Simulation summary

With r²SCAN+rVV10, from the Fermi surface, we obtain for Rh4 Sb2 Sr1 (P4$_{2}$/mnm, tetragonal) a mean plasma frequency of 3.59 eV. Calculations on Ge1 N1 Ti3 (Cmcm, orthorhombic) with r²SCAN with the coupling to phonons yield a Sommerfeld coefficient γ in r2SCAN, with any correction for spin-orbit coupling of 7.17 mJ/(mol K²). With r2SCAN, we obtain for O6 Sr1 Te1 V1 (P312, trigonal) a formation energy of -2.23 eV per atom. Calculations on a (010)-oriented surface of Ga3 Mg1 Pr1 (Cmcm, orthorhombic) with r2SCAN yield a work function of 3.91 eV. With r2SCAN, we obtain for La4HfN5 (I4) a net magnetic moment of 0.00 μB per atom. With r2SCAN, we obtain for Ba3 N2 O1 Zn1 (P4/mmm, tetragonal) a volume of 22.4 Å³ per atom. With r²SCAN+rVV10, we obtain for Sb3 Se6 Y1 (P2$_{1}$/m, monoclinic) a formation energy of -0.72 eV per atom. With phonons alone in r²SCAN, at 300 K, we obtain for Cu3 Ge1 Se4 (I$\bar{4}$2m, tetragonal) a mean free path of electrons at 300 K in r2SCAN of 8.5 nm. With Boltzmann equation in r²SCAN+U, with Sr's mass set to 300, we obtain for O9 Sr1 V4 (P4/n, tetragonal) (temperature: 600, mass of: Sr, mass: 300.0) (remark: without scattering by spins) a mean lattice thermal conductivity at 600 K by the Boltzmann equation in r2SCAN+U, with one element's mass changed of 2.72 W/(m K), a lattice thermal conductivity in its best direction at 600 K by the Boltzmann equation in r2SCAN+U, with one element's mass changed of 3.34 W/(m K), a lattice thermal conductivity in its worst direction at 600 K by the Boltzmann equation in r2SCAN+U, with one element's mass changed of 1.47 W/(m K), a ratio of the best direction's lattice thermal conductivity to the worst's at 600 K by the Boltzmann equation in r2SCAN+U, with one element's mass changed of 2.27, a mean lattice thermal conductivity with one isotope of each element at 600 K by the Boltzmann equation in r2SCAN+U, with one element's mass changed of 2.74 W/(m K) and a lattice thermal conductivity along a at 600 K by the Boltzmann equation in r2SCAN+U, with one element's mass changed of 3.34 W/(m K). Calculations on a (111)-oriented surface of Cu2 O2 Pb1 (C2/c, monoclinic) with r²SCAN+rVV10 yield a surface energy of 0.67 J/m². With isotropic Eliashberg theory in PBEsol, we obtain for holmium monosulfide (Fm$\bar{3}$m, cubic) a superconducting temperature by isotropic Eliashberg theory of 2.2 K. Calculations on a (101)-oriented surface of Cu1 Sc1 Si1 (Pnma, orthorhombic) with r2SCAN yield a surface energy of 1.51 J/m².